compound	case	method	remark	kinetic energy of the slab (at 1.3 fs) [eV]	kinetic energy of the slab (at 8.9 fs) [eV]	kinetic energy of the slab (at 16.7 fs) [eV]	kinetic energy of the slab (at 25.7 fs) [eV]	kinetic energy of the slab (at 42.9 fs) [eV]	kinetic energy of the slab (at 77.6 fs) [eV]
bare amorphous Al<sub>2</sub>O<sub>3</sub>	one impact of a neutral 15 eV Ar atom, incidence angle 0° from the normal, aiming point displaced 0.1 Å from the centre of the widest gap between the outermost atoms, closest approach of the incident line 0.60 Å to O 1.6 Å down and 1.78 Å to Al 1.7 Å down from the top, substrate temperature 0 K, depths taken below the uppermost host atom, with negative values above it	r2SCAN molecular dynamics	one trajectory, not a mean; a learned potential made the glass	0.00	0.00	0.09	2.72	4.84	4.73